ion-pair production in the gas phase (e + BH₂(NH₂) → BH(NH₂)⁺ + H⁻ + e) | CCSD(T)//ωB97X-D3(BJ) (remark: not checked against measurements) | thermochemical threshold energy at 0 K 10.71 eV
the gas-phase dissociative electron attachment e⁻ + GeMe2F → GeMe2⁻ + F | ωB97M-V//ωB97X-D3(BJ) (remark: not checked against measurements) | thermochemical threshold energy at 0 K 3.84 eV
gas-phase dissociative ionization e⁻ + Te(NMe2)2 → Te(NMe2)⁺ + NMe2 + 2 e⁻ | ωB97M-V//ωB97X-D3(BJ) (remark: not checked against measurements; spin-contaminated) | thermochemical threshold energy at 0 K 9.25 eV
ion-pair production in the gas phase (e + SiCl₃(O₂CH) → SiCl₂(O₂CH)⁺ + Cl⁻ + e) | PBE0-D3(BJ)//ωB97X-D3(BJ) (remark: not checked against measurements) | thermochemical threshold energy at 0 K 7.89 eV
the gas-phase dissociative ionization e⁻ + In(MeCp)Me2 → InMe2⁺ + MeCp + 2 e⁻ | r2SCAN-D4//ωB97X-D3(BJ) (remark: not checked against measurements) | thermochemical threshold energy at 0 K 8.23 eV
the gas-phase dissociative electron attachment e⁻ + AlMe(iPr) → Al(iPr) + CH3⁻ | B2GP-PLYP-D3(BJ)//ωB97X-D3(BJ) (remark: not checked against measurements) | thermochemical threshold energy at 0 K 1.91 eV
O-loss channel forming MoO(NH₂)₂⁻ in DEA to gaseous MoO₂(NH₂)₂ | r2SCAN-D4//ωB97X-D3(BJ) (remark: not checked against measurements) | thermochemical threshold energy at 0 K 6.24 eV
ionizing electron–PtCl₂(CO) collision producing PtCl₂ + CO⁺ + 2e in the gas phase | r2SCAN-D4//ωB97X-D3(BJ) (remark: not checked against measurements) | thermochemical threshold energy at 0 K 15.60 eV
gas-phase ion-pair formation e⁻ + SiMe2(nBu) → SiMe(nBu)⁺ + CH3⁻ + e⁻ | CCSD(T)//ωB97X-D3(BJ) (remark: not checked against measurements) | thermochemical threshold energy at 0 K 9.86 eV
gas-phase dissociative ionization e⁻ + HfCl3(NMe2) → HfCl3 + NMe2⁺ + 2 e⁻ | B2GP-PLYP-D3(BJ)//ωB97X-D3(BJ) (remark: not checked against measurements; a ground state's spin is unsure; the ion is taken intact, though it has a lower isomer) | thermochemical threshold energy at 0 K 13.14 eV
dissociative (e,2e) reaction of gas-phase MoOCl(OH) leading to neutral MoCl(OH) and the O⁺ ion | B2GP-PLYP-D3(BJ)//ωB97X-D3(BJ) (remark: not checked against measurements) | thermochemical threshold energy at 0 K 20.56 eV
the gas-phase dissociative ionization e⁻ + ZnMe(NSi2H6) → Zn(NSi2H6)⁺ + CH3 + 2 e⁻ | CCSD(T)//ωB97X-D3(BJ) (remark: not checked against measurements) | thermochemical threshold energy at 0 K 11.45 eV
the gas-phase dissociative ionization e⁻ + AlMe2(dmae) → AlMe2⁺ + dmae + 2 e⁻, dmae: 2-dimethylaminoethoxo | PBE0-D3(BJ)//ωB97X-D3(BJ) (remark: not checked against measurements) | thermochemical threshold energy at 0 K 11.72 eV
gas-phase dissociative electron attachment e⁻ + Ir(EtCp)(cod) → Ir(cod) + EtCp⁻, cod: 1,5-cyclooctadiene | ωB97M-V//ωB97X-D3(BJ) (remark: not checked against measurements) | thermochemical threshold energy at 0 K 3.45 eV
dissociative electron ionisation of an isolated Si₂HCl₅ molecule into SiCl₃⁺, neutral SiHCl₂ and 2 outgoing electrons, parent molecule: pentachlorodisilane | PBE0-D3(BJ)//ωB97X-D3(BJ) (remark: not checked against measurements) | thermochemical threshold energy at 0 K 11.10 eV
dissociative electron attachment to gas-phase Sc(NH₂)₂ producing Sc(NH₂)⁻ and NH₂ | r2SCAN-D4//ωB97X-D3(BJ) (remark: not checked against measurements) | thermochemical threshold energy at 0 K 3.41 eV